We ran r2SCAN+SOC on Ti-site Ir in L12 titanium trialuminide (25% Ir) and found that its density of states within about 0.4 eV of the Fermi level is 0.414 states/eV per atom.

We ran hybrid DFT (HSE06) on a neutral vacant Ta site (14-fold site) in Ta<sub>8</sub>Pt [I4/mmm] (27-atom cell) and found that its density of states within about 0.4 eV of the Fermi level is 0.639 states/eV per atom.

We ran DFT-PBEsol on Y<sub>2</sub>Cu<sub>3</sub>InGa<sub>4</sub> [P-4m2] and found that its density of states within about 0.4 eV of the Fermi level is 0.366 states/eV per atom.

We ran DFT-PBEsol on a neutral vacant Sc site in ScCu<sub>2</sub>Si<sub>2</sub> [I4/mmm] (25-atom cell) and found that its density of states within about 0.4 eV of the Fermi level is 0.287 states/eV per atom.